At the ωB97X-D3(BJ) level, gaseous GeH2(AsH3)⁻ (doublet, rearranged, anion of: (arsine)dihydridogermanium) shows a Hirshfeld partial charge on germanium of -0.32 e and a Hirshfeld spin density on Ge of 0.29.
At the HSE level, P in an interstitial position (P_i) in sinoite (Si2ON2) (remark: a lower state may be missing; this method missed its lab check on levels) shows a zero-phonon line for hole capture in charge state -1 of 3.37 eV, a dFC (hole capture, initial charge state -1) of 1.07 eV, a mean phonon energy Eph for capture of a hole by the -1 charge state of 68 meV, a lower-bound estimate of the Huang–Rhys parameter S for hole trapping in charge state -1 of 15.8, a ΔEb (classical, nonradiative hole capture, q = -1) of 1.23 eV and an emission peak energy for radiative hole capture in charge state -1 of 2.30 eV.
At the ωB97M-V//ωB97X-D3(BJ) level, the gas-phase ion-pair formation e⁻ + InMe(dmae) → InMe⁻ + dmae⁺ (rearranged) + e⁻ (dmae: 2-dimethylaminoethoxo) (remark: not checked against measurements) shows a reaction threshold energy from thermochemistry at 0 K of 7.12 eV.
At the r2SCAN+rVV10 with HSE06 band edges level, Pd on In's site in zinc-blende InP in F-43m (remark: a charge may not be stable) shows a lowest thermodynamically stable charge state of -2 e.
According to LAK on r2SCAN geometries, an O atom (bonded to 4 In; 2.63 Å from the defect) at an O vacancy (charge +2; the missing O was bonded to 4 In; nearest metals In at 1.9 Å, In at 2.3 Å, In at 2.6 Å, In at 2.8 Å and In at 3.0 Å) in glassy In2O3 (remark: such values missed their lab check; a learned potential made the glass) has a NQCC C_Q for ¹⁷O of 1.63 MHz.
According to r2SCAN molecular dynamics, one impact of a neutral 6.8 eV Xe atom on bare Pt(111) (incident at 30° from the normal, on a line that passes 1.38 Å from Pt at the top and 1.12 Å from Pt at the top, slab at 0 K, depths below the host's highest atom, negative above it) (remark: one trajectory, not a mean) has a kinetic energy of the projectile at t = 1.3 fs of 6.87 eV, a kinetic energy of the projectile at t = 24 fs of 6.91 eV, a kinetic energy of the projectile at t = 44.4 fs of 6.87 eV, a kinetic energy of the projectile at t = 65 fs of 6.41 eV, a kinetic energy of the projectile at t = 87.8 fs of 3.63 eV and a kinetic energy of the projectile at t = 93.5 fs of 2.87 eV.
According to HSE06 (relaxed in HSE06), an interstitial N2 molecule in amorphous In-Ga-Zn oxide (In:Ga:Zn = 2:1:1) (at a site beside a void where it rests at charge 0 as an N2 molecule, with N bonded to no metal, and N bonded to Zn at 2.43 Å, Fermi level at the conduction band minimum, against N2 gas) (remark: a learned potential made the glass; not checked against measurements; without dispersion; one site in one model) has an energy required to form the defect in charge state 0 of 0.53 eV.
At the transition-state theory on r2SCAN+rVV10 (no better than guessing on published processes) level, the initial uptake of tricarbonyl(trimethylenemethane)ruthenium with no inhibitor on pristine TiN(100) against an amorphous SiO2 surface carrying 4.1 OH groups per nm² (10 Pa precursor partial pressure) (remark: this method missed its lab check on sticking probabilities; first steps on ideal surfaces, not a film's selectivity; one patch of a glass that a learned potential made; the limits are for a further step that takes 1 s or no time; the reference surface relaxed to a lower form; the slab has a lower form; this approach missed its lab check on selectivity) shows a lower limit of log10(uptake rate on TiN(100) / uptake rate on SiO2) at 250 °C of 3.7, a lower limit of log10(uptake rate on TiN(100) / uptake rate on SiO2) at 350 °C of 1.2, an upper bound on log10(r_TiN(100)/r_SiO2) at 250 °C of 8.7 and an upper bound on log10(r_TiN(100)/r_SiO2) at 350 °C of 10.1.
At the LAK on r2SCAN geometries level, an H atom (neighbours Zn at 1.67 Å (which has 3 O), In at 1.89 Å (2 O); nearest O at 2.85 and 2.98 Å) at an O vacancy holding one H (charge -1; as H on metal; the missing O was bonded to 2 In and 2 Zn; nearest metals In at 1.5 Å, In at 2.1 Å, Zn at 2.5 Å, Zn at 2.6 Å and Ga at 3.9 Å) in InGaZnO4 in a low-density amorphous state at 5.24 g/cm³ (remark: such values missed their lab check, which had only other elements; a learned potential made the glass; metals trap two of the electrons, and in HSE06 such forms are almost never as stable as charge +1) shows a ²H quadrupole coupling C_Q (eQV_zz/h) of 0.078 MHz and an EFG asymmetry parameter η of 0.11.
According to HSE06 at r2SCAN's lattice, a C–Ga defect pair (CO–GaAl) in sapphire (Al2O3) (charge +2, C1 symmetry, local vibrational mode: the only one) (remark: its lab check passed, but had no case like this) has a harmonic vibrational frequency of 973 cm⁻¹.
At the harmonic transition-state theory on RPBE//rev-vdW-DF2 level, Al(N(CH3)2)(Me-amd)* → Al(Me-amd)* + N(CH3)2* on the Al/Sc-terminated Al3Sc(111) surface (Me-amd: N,N'-dimethylacetamidinate) shows a log10 k_fwd (s⁻¹) at 200 °C of 0.7, a log10 k_fwd (s⁻¹) at 300 °C of 2.8, a log10 k_fwd (s⁻¹) at 400 °C of 4.3 and a log10 of the site-normalized backward rate constant in s⁻¹ at unit coverages, 300 °C of 9.8.
According to rev-vdW-DF2, CH3CH adsorbate on the silicon-terminated (111) face of TiSi2 in the C54 structure has a d(C_ads–Si_surf), shortest of 1.89 Å, a d(C_ads–Ti_surf), shortest of 2.42 Å, a d(H_ads–Ti_surf), shortest of 2.02 Å, a r_max(C–H), adsorbate-internal bonds of 1.14 Å and a C–C bond length in the adsorbate of 1.53 Å.